Computed values

Au [No. 229] was studied in DFT-PBEsol (remark: doubtful), where its N(E) within ~0.4 eV of E$_{F}$ equals 0.286 states/eV per atom.
Zr$_{2}$PdNiCu$_{2}$Ga$_{2}$ [No. 115] was studied in optB88-vdW, where its N(E) within ~0.4 eV of E$_{F}$ equals 0.416 states/eV per atom.